First-principles data

* clean (111) surface of copper, C atom (in CO; bonded to O, and to 3 Cu of the surface) of the adsorbed product of the step CCTBA → CO* + C11H10Co2O5* (CCTBA dissociates at its Co-C bond), coverage 1.14 per nm²: r2SCAN ΔSCF on r2SCAN+rVV10 geometries (remark: not checked against measurements; the product may have lower forms) core-level C 1s binding-energy shift (relative to C bonded to O and Co in gaseous CCTBA, a mean over 6 such atoms, after adding the adsorbate-free surface's work function) -2.76 eV, initial-state part of the C 1s shift (relative to C bonded to O and Co in gaseous CCTBA, a mean over 6 such atoms, after adding the adsorbate-free surface's work function) 0.39 eV, final-state (screening) part of the C 1s shift (relative to C bonded to O and Co in gaseous CCTBA, a mean over 6 such atoms, after adding the adsorbate-free surface's work function) -3.15 eV
* hydroxylated α-Al2O3(0001), with 5.1 terminal OH and 5.1 bridging OH per nm², C atom (in C9H24HfN3; bonded to 3 H and N; one of 3 alike) of the adsorbed product of the step O-H* + Hf(NEtMe)4 → O-Hf(NEtMe)3* + HNEtMe, coverage 0.73 per nm²: r2SCAN ΔSCF on r2SCAN+rVV10 geometries (remark: not checked against measurements; the product may have lower forms) C 1s binding-energy shift relative to gas-phase Hf(NEtMe)4 (C bonded to 3 H and N), averaged over 4 atoms of this kind -0.43 eV, initial-state C 1s binding energy shift vs. C bonded to 3 H and N in gas-phase Hf(NEtMe)4, mean of 4 such atoms 0.06 eV, ΔE_FS(C 1s) vs. ⟨C(3 H, N)⟩ over 4 atoms in Hf(NEtMe)4(g) -0.49 eV
* hydroxylated α-cristobalite SiO₂(101) (single silanols, 4.9 OH/nm²), C atom (in C4H12NO3Si; bonded to 3 H and C; C-C 1.51 Å) of the adsorbed product of the step O-SiH2(NEt2)* + O3 → O-SiH2(NEtCHMe-OOOH)* (earlier: SiH2(NEt2)2 binds at O-H and loses NEt2 as HNEt2), coverage 0.61 per nm²: HSE06 ΔSCF on r2SCAN+rVV10 geometries (remark: not checked against measurements; the product may have lower forms) C 1s BE shift relative to C bonded to 3 H and C in isolated gas-phase BDEAS 0.65 eV
* β-Si3N4(0001) with 6.0 NH2 and 6.0 NH per nm², C atom (in a molecule with no bond to the surface; bonded to 2 H and 2 C; one of 2 alike) of intact adsorbed BuOH, coverage 0.67 per nm²: PBEsol ΔSCF on r2SCAN+rVV10 geometries (remark: not checked against measurements) core-level C 1s binding-energy shift (relative to C bonded to 2 H and 2 C in gaseous BuOH, a mean over 2 such atoms) -1.26 eV
* clean (111) surface of iridium, C atom (in C6H14NSi; bonded to H, N and 2 C; one of 2 alike) of reacted SiH3(NiPr2) (split into C6H14NSi (on Ir) and 3 × H (on Ir)), coverage 0.98 per nm²: PBEsol ΔSCF on r2SCAN+rVV10 geometries (remark: not checked against measurements; other products may be lower; the hole is probably overscreened in this small cell; a charge-transfer final state, so the main line may lie higher) core-level C 1s binding-energy shift (relative to C bonded to H, N and 2 C in gaseous SiH3(NiPr2), after adding the adsorbate-free surface's work function) 0.16 eV
* bare monoclinic HfO2(-111), C atom (in C2H6N; bonded to 3 H and N; one of 2 alike) of the adsorbed product of the step SiH(NMe2)3 → SiH(NMe2)2* + NMe2*, coverage 0.76 per nm²: r2SCAN ΔSCF on r2SCAN+rVV10 geometries (remark: not checked against measurements; the product may have lower forms) C 1s core-level shift (CLS) referenced to C with 3 H and one N as bonded neighbors in the free tris(dimethylamino)silane (3DMAS) molecule -1.10 eV, initial-state term of the carbon 1s core-level shift (CLS), taking carbon bonded to 3 H and N in an isolated SiH[N(CH₃)₂]₃ molecule as zero 0.08 eV, ΔE_FS(C 1s) relative to C bonded to 3 H and N in gaseous SiH(NMe2)3 -1.18 eV
* clean (110) surface of molybdenum, C atom (bonded to H and 2 C, and to Mo of the surface; one of 2 alike) of intact adsorbed Ru(EtCp)2, coverage 0.89 per nm²: r2SCAN ΔSCF on r2SCAN+rVV10 geometries (remark: not checked against measurements; partly dissociated, with a bond stretched by over 18%) core-level C 1s binding-energy shift (relative to C bonded to H, 2 C and Ru in gaseous Ru(EtCp)2, the lower in binding energy of 2 such, after adding the adsorbate-free surface's work function) -1.42 eV, initial-state part of the C 1s shift (relative to C bonded to H, 2 C and Ru in gaseous Ru(EtCp)2, the lower in binding energy of 2 such, after adding the adsorbate-free surface's work function) 1.04 eV, final-state (screening) part of the C 1s shift (relative to C bonded to H, 2 C and Ru in gaseous Ru(EtCp)2, the lower in binding energy of 2 such, after adding the adsorbate-free surface's work function) -2.46 eV
* fluorinated wurtzite ZnO(10-10), with 11.9 F per nm², C atom (in C5H7O2; bonded to 3 H and C; one of 2 alike) of reacted acetylacetone (enol) (split into C5H7O2 (on Zn) and H (on O)), coverage 0.75 per nm²: PBEsol ΔSCF on r2SCAN+rVV10 geometries (remark: not checked against measurements; the surface is metastable, as it has a lower form; other products may be lower) C 1s core-level shift relative to C bonded to 3 H and C in gas-phase Hacac, averaged over 2 such atoms -0.27 eV
* bare CoSi₂(111) slab whose topmost trilayer is Si–Co–Si, C atom (bonded to 3 H and N; one of 6 alike) of intact adsorbed ZrCp(NMe2)3, coverage 0.91 per nm²: r2SCAN ΔSCF on r2SCAN+rVV10 geometries (remark: not checked against measurements; partly dissociated, with a bond stretched by over 18%) C 1s binding energy plus the adsorbate-free surface's work function, minus the 1s binding energy of C bonded to 3 H and N in gas-phase ZrCp(NMe2)3 -0.15 eV
* 4H-SiC slab with SiO₂-covered polar surfaces, C atom (bonded to 1 C at 1.47 Å and 3 Si at 1.70 to 1.97 Å; bonded to the added C; 5.5 Å into the 4H-SiC from the interface at the Si face (0001) of 4H-SiC) at interstitial C (charge -2; 6.6 Å into the 4H-SiC from the interface at the Si face (0001) of 4H-SiC) in a stack: r2SCAN ΔSCF on HSE06 geometries (remark: atoms' shifts narrowly missed their lab check; one small model of the interface) C 1s XPS peak shift toward higher binding energy relative to the mean line inside defect-free 4H-SiC -2.55 eV
* Si0.5Ge0.5(100), with OH on each dimer's Si and H on its Ge, on alternate sides of the row, C atom (in C11H24N3Zr; bonded to H, 2 C and Zr; one of 5 alike) of reacted ZrCp(NMe2)3 (turned into C11H24N3Zr (with H from the slab, on O)), coverage 0.82 per nm²: HSE06 ΔSCF on r2SCAN+rVV10 geometries (remark: not checked against measurements; one random arrangement of the alloy; other products may be lower) C 1s XPS binding-energy shift vs. the C with H, 2 C and Zr neighbors in gas-phase CpZr(NMe2)3 -0.54 eV
* (111) facet of MgO, hydroxylated to 13.1 bridging OH per nm², C atom (in C6H6N; bonded to H and 2 C; one of 5 alike) of the adsorbed product of the step OH* + aniline → NHPh* + H2O, coverage 1.09 per nm²: HSE06 ΔSCF on r2SCAN+rVV10 geometries (remark: not checked against measurements; the product may have lower forms) core-level C 1s binding-energy shift (relative to C bonded to H and 2 C in gaseous aniline, C-C 1.39 to 1.40 Å) -2.82 eV